{"compound": "CaLaPt", "space_group": "Pnma", "method": "DFT-r2SCAN", "V/N [Å³ per atom]": 27.9}
{"compound": "Ba8O22V7", "space_group": "R-3m", "method": "DFT-HSE06", "theoretical band-gap energy [eV]": 0.35}
{"compound": "MnRhTi2 (3 3 1)", "space_group": "Fm-3m", "system": "treated as non-magnetic", "method": "DFT-r2SCAN", "vacuum work function [eV]": 4.11}
{"compound": "GaNaO4Zr", "space_group": "Pmc21", "method": "DFT-r2SCAN", "formation energy [eV per atom]": -2.69}